{"formula": "baddeleyite-type hafnium oxide", "case": "C in an interstitial position, μ_tot(q = +3) = 1 μB, μ_tot(q = +2) = 0 μB, q = +2 in a metastable atomic configuration", "xc": "r²SCAN", "remark": "one charge is never the lowest (negative U); such values missed their lab check", "E(q = +3, Req of q = +2) − E(q = +3, Req of q = +3) [eV]": 1.76, "SHR in charge state +3, from the geometry of charge state +2": 45, "effective phonon energy ħΩ in charge state +3, along the +3/+2 configuration coordinate [meV]": 36, "E(q = +2, Req of q = +3) − E(q = +2, Req of q = +2) [eV]": 1.77, "SHR in charge state +2, from the geometry of charge state +3": 42, "effective phonon energy ħΩ in charge state +2, along the +3/+2 configuration coordinate [meV]": 39}